Calculated properties

| compound | symmetry | method | energy separation ΔE to the next valence band [eV] |
|---|---|---|---|
| orthorhombic Ca2GeP2 | Cmc2_1 | r²SCAN | 0.70 |